Simulation summary

Cu8 Ge3 (space group C2/m); r2SCAN; perceptual lightness L* 86; a* 2; CIE 1976 b* coordinate 9; C* value in CIELAB color space 9
Al1 Sc2 (space group I4/mmm); r2SCAN; perceptual lightness L* 76; a* 7; CIE 1976 b* coordinate 7; C* value in CIELAB color space 10
C1 Ca1 (space group C2/m); r²SCAN+rVV10; perceptual lightness L* 74; a* -3; CIE 1976 b* coordinate 47; C* value in CIELAB color space 47
Hf (space group Cmcm); r2SCAN; perceptual lightness L* 80; a* -3; CIE 1976 b* coordinate 4; C* value in CIELAB color space 5
Ca4 Ge1 Zn3 (space group R-3m); r2SCAN; perceptual lightness L* 80; a* 0.00; CIE 1976 b* coordinate 2; C* value in CIELAB color space 2
Ca1 Ni1 Y1 (space group Cmcm); r2SCAN; perceptual lightness L* 81; a* -3; CIE 1976 b* coordinate 5; C* value in CIELAB color space 6
Hf1 Ru6 Sc5 (space group Immm); r2SCAN; perceptual lightness L* 71; a* -8; CIE 1976 b* coordinate 1; C* value in CIELAB color space 8
Al1 N1 Ni1 Sc1 (space group P4/nmm); r2SCAN; perceptual lightness L* 69; a* -3; CIE 1976 b* coordinate 2; C* value in CIELAB color space 4
Ir2 La1 Ta1 Ti1 (space group I-4m2); r2SCAN; perceptual lightness L* 76; a* -1; CIE 1976 b* coordinate 8; C* value in CIELAB color space 8
Ti4VBi2 (space group I4/mcm); r2SCAN; perceptual lightness L* 78; a* 0.00; CIE 1976 b* coordinate 3; C* value in CIELAB color space 3
Al1 Cu2 Ga1 Sr1 (space group P4/nmm); r2SCAN; perceptual lightness L* 88; a* -1; CIE 1976 b* coordinate 5; C* value in CIELAB color space 5
Al4 Ba2 Ga1 Ge3 (space group P-4m2); r2SCAN; perceptual lightness L* 80; a* -2; CIE 1976 b* coordinate 0.00; C* value in CIELAB color space 2